Compound  Symmetry  Method  net magnetic moment μ [μ_B/atom]
triclinic CdSc₂Ga₄TiO₁₂  P-1, no. 2  r²SCAN  0.00
Pt6Sb  P63/m  r²SCAN  0.00